Computed values

formula, space group, theory, result
monoclinic Sr2CeCu2Se5, "C2/m, No. 12", DFT (r2SCAN), occupied Se 4p band center relative to the valence band maximum -2.68 eV
orthorhombic BaLaCuTe2S, "Cmcm, No. 63", r2SCAN+rVV10, occupied Cu 3d band center relative to the valence band maximum -1.79 eV; tellurium 5s occupation number per atom 1.8; occupied Te 5s band center relative to the valence band maximum -10.34 eV; tellurium 5p occupation number per atom 4.9; occupied Te 5p band center relative to the valence band maximum -1.96 eV; sulfur 3p occupation number per atom 5.0
orthorhombic Ba2InTiSe5, "Cmc21, No. 36", r2SCAN+rVV10, occupied Ti 3d band center relative to the valence band maximum -1.89 eV; selenium 4p occupation number per atom 5.0; occupied Se 4p band center relative to the valence band maximum -2.77 eV
Rb2CuScCl6, Fm-3m, r2SCAN+rVV10, occupied Cl 3p band center relative to the valence band maximum -3.81 eV
monoclinic CsLiSnTe2, "C2/m, No. 12", r2SCAN+rVV10, occupied Te 5s band center relative to the valence band maximum -10.41 eV; tellurium 5p occupation number per atom 4.8; occupied Te 5p band center relative to the valence band maximum -1.65 eV
monoclinic KLiPbCl4, "P21/m, No. 11", r2SCAN+rVV10, occupied Cl 3p band center relative to the valence band maximum -1.49 eV
monoclinic PbIn2ThTe4, "P2/m, No. 10", r2SCAN+rVV10, occupied Te 5p band center relative to the valence band maximum -2.90 eV
Ba3AlBi3, Cmce, r2SCAN+rVV10, occupied Bi 6p band center relative to the valence band maximum -1.38 eV
triclinic Tl2AgAsSe4, "P1, No. 1", r2SCAN+rVV10, occupied As 4s band center relative to the valence band maximum -12.15 eV; arsenic 4p occupation number per atom 2.9; selenium 4p occupation number per atom 4.4; occupied Se 4p band center relative to the valence band maximum -2.30 eV
monoclinic SrYCuTe3, "P21/m, No. 11", r2SCAN+rVV10, occupied Te 5p band center relative to the valence band maximum -2.74 eV
monoclinic Cs2ThI4Br2, "C2/m, No. 12", r2SCAN+rVV10, occupied I 5p band center relative to the valence band maximum -1.00 eV; bromine 4p occupation number per atom 5.4; occupied Br 4p band center relative to the valence band maximum -1.65 eV
monoclinic Bi2CrSe4Cl, "C2/m, No. 12", r2SCAN+rVV10, occupied Se 4p band center relative to the valence band maximum -2.56 eV; chlorine 3p occupation number per atom 5.6; occupied Cl 3p band center relative to the valence band maximum -2.67 eV